First-principles data

## AgMg2InSe4 (No. 8)
the study of doping limits (r²SCAN, against HSE06's band edges) results
depth of the n-type pinning level below the bottom of the conduction band: -0.14 eV
p-type doping limit relative to the valence band maximum: 0.33 eV

## Ca5In2Sb6 (No. 55)
the study of doping limits (r²SCAN, against HSE06's band edges) results
depth of the n-type pinning level below the bottom of the conduction band: -0.27 eV
p-type doping limit relative to the valence band maximum: -0.55 eV

## Pb5HfTi4O15 (No. 8)
the study of doping limits (r²SCAN, against HSE06's band edges) results
depth of the n-type pinning level below the bottom of the conduction band: 0.81 eV
p-type doping limit relative to the valence band maximum: 0.43 eV

## CuSbS3 (No. 148)
the study of doping limits (r²SCAN+rVV10, against HSE06's band edges) results
depth of the n-type pinning level below the bottom of the conduction band: -0.68 eV

## Li2TeS3 (No. 14)
the study of doping limits (r²SCAN+rVV10, against HSE06's band edges) results
depth of the n-type pinning level below the bottom of the conduction band: -0.02 eV
p-type doping limit relative to the valence band maximum: 0.15 eV
min(n-type doping limit below CBM, p-type doping limit above VBM): -0.02 eV

## GeSiS3 (No. 14)
the study of doping limits (r²SCAN+rVV10, against HSE06's band edges) results
depth of the n-type pinning level below the bottom of the conduction band: 1.02 eV

## HfGa8C7 (No. 166)
the study of doping limits (r²SCAN, against HSE06's band edges) results
depth of the n-type pinning level below the bottom of the conduction band: -0.35 eV
p-type doping limit relative to the valence band maximum: 0.03 eV

## MgAl2SiN4 (No. 121)
the study of doping limits (r²SCAN, against HSE06's band edges) results
depth of the n-type pinning level below the bottom of the conduction band: 0.00 eV
p-type doping limit relative to the valence band maximum: 1.95 eV
min(n-type doping limit below CBM, p-type doping limit above VBM): 0.00 eV

## HgZn3S4 (No. 31)
the study of doping limits (r²SCAN+rVV10, against HSE06's band edges) results
depth of the n-type pinning level below the bottom of the conduction band: 0.33 eV
p-type doping limit relative to the valence band maximum: -0.24 eV
min(n-type doping limit below CBM, p-type doping limit above VBM): -0.24 eV

## Zn2GeSe4 (No. 121)
the study of doping limits (r²SCAN, against HSE06's band edges) results
depth of the n-type pinning level below the bottom of the conduction band: 0.59 eV
p-type doping limit relative to the valence band maximum: 0.44 eV
min(n-type doping limit below CBM, p-type doping limit above VBM): 0.44 eV

## BiScTe3 (R3m)
the study of doping limits (r²SCAN+rVV10, against HSE06's band edges) results
depth of the n-type pinning level below the bottom of the conduction band: 0.67 eV
p-type doping limit relative to the valence band maximum: -0.32 eV

## CuHg2AlTe4 (No. 121)
the study of doping limits (r²SCAN, against HSE06's band edges) results
depth of the n-type pinning level below the bottom of the conduction band: 0.22 eV
p-type doping limit relative to the valence band maximum: 0.15 eV
min(n-type doping limit below CBM, p-type doping limit above VBM): 0.15 eV

## BaSi2-type barium digermanide
the study of doping limits (r²SCAN, against HSE06's band edges) results
depth of the n-type pinning level below the bottom of the conduction band: -0.56 eV
p-type doping limit relative to the valence band maximum: -0.30 eV
min(n-type doping limit below CBM, p-type doping limit above VBM): -0.56 eV

## Ca5Ge2N6 (No. 15)
the study of doping limits (r²SCAN+rVV10, against HSE06's band edges) results
depth of the n-type pinning level below the bottom of the conduction band: 0.45 eV

## LaPr3Ga4O12 (Pm)
the study of doping limits (r²SCAN, against HSE06's band edges) results
depth of the n-type pinning level below the bottom of the conduction band: 1.07 eV
p-type doping limit relative to the valence band maximum: 1.13 eV

## ZrSi2O6 (C2/c)
the study of doping limits (r²SCAN, against HSE06's band edges) results
depth of the n-type pinning level below the bottom of the conduction band: 0.12 eV
p-type doping limit relative to the valence band maximum: 1.22 eV
min(n-type doping limit below CBM, p-type doping limit above VBM): 0.12 eV